With r2SCAN on HSE06 geometries, we obtain for Zn on Ga's site next to a vacancy of Ga in wurtzite GaN (space group P63mc) (charge -1, spin 3/2, about C1 symmetry, nucleus: Ga with 4 N at 1.93 to 1.95 Å, 3.86 Å from the atom with the most spin) a ⁶⁹Ga quadrupolar coupling constant C_Q of 10.5 MHz and a net spin within the atom's Voronoi cell of -0.005 electrons.